Calculated properties

At the GGA-PBEsol level, CrSi (P4/nmm) shows a formation energy from the elements of -0.37 eV/atom. In experiments on CrSi (P213), the formation enthalpy is -60.4 kJ/mol (298 K).

According to HSE, Na2Th8(CN2)5N8 (R-3m) has a calculated direct band gap of 3.14 eV.